Computed values

With r2SCAN, we obtain for the C interstitial in IrO2 (P42/mnm, tetragonal) (most stable site, C takes a site of O and pushes that atom out, C next to 1 O, host O displaced off the lattice sites) a vibrational energy ħω of C in the fixed host (lowest of three modes) of 62 meV, a vibrational energy ħω of C in the fixed host (middle of three modes) of 98 meV and a vibrational energy ħω of C in the fixed host (highest of three modes) of 147 meV.